First-principles data

Q: What does DD-r²SCAN + one-dimensional multiphonon theory with HSE06 coupling give for the V_As-H_i associate in cubic GaAs (net spin 1 μB at charge +1 and 0 μB at charge 0) (remark: one charge is never the lowest (negative U); one vibration describes it poorly; from an extrapolated curve; such values missed their lab check badly, and real capture can be far faster)?
A: The direct multiphonon capture cross-section at 300 K (hole capture at charge 0) is 1.2e-15 cm².